Calculated properties

A15 Nb$_{3}$Si (Pm$\bar{3}$n, cubic), cadmium substituting for silicon (CdSi), 1-in-8 replacement by DFT-r2SCAN => density of electronic states g(E) within roughly 0.4 eV on either side of the Fermi level 1.024 states/eV per atom
CsGdS$_{2}$ (R$\bar{3}$m, rhombohedral), neutral vacancy on the cesium sublattice (VCs), 28-atom host supercell by DFT-PBEsol => mean radial shift ⟨Δr⟩ of the defect's first neighbours (negative if inward) 0.039 angstrom, displacement d$_{max}$ of the most displaced host atom 0.127 angstrom
HfS$_{2}$Se$_{2}$Ta (P3m1, trigonal), neutral vacancy on the selenium sublattice (VSe) (next to 3 Hf), 24-atom supercell, referenced to the pure elements by HSE06+D3(BJ) (remark: doubtful: it includes the strain energy of another functional's geometry) => defect formation energy 4.10 eV
scheelite-type barium molybdate (I4$_{1}$/a, tetragonal), manganese substituting for molybdenum (MnMo), 1-in-4 replacement by GW (G₀W₀@HSE06) (remark: doubtful) => theoretical maximum bandgap in the neighbourhood of the Fermi energy 3.233 eV [experiment: undoped BaMoO4 (scheelite, I41/a): optical gap 4.47 eV (powder, ball-milled 30 min at 850 rpm, crystallite size 27 nm, UV-Vis absorption)]